Simulation summary

According to rev-vdW-DF2, the reaction BH3* → BH2* + H* on Ru(10-15) precovered with 11.8 B per nm² (1.35 nm² cell) has a breaking B-H bond distance at the TS of 2.17 angstrom, an imaginary frequency of the transition state (magnitude, rigid slab) of 267 cm^-1, a net charge on the adsorbate at the saddle point (Bader partitioning) of -0.18 e and a ZPE difference between transition state and initial state of -0.07 eV.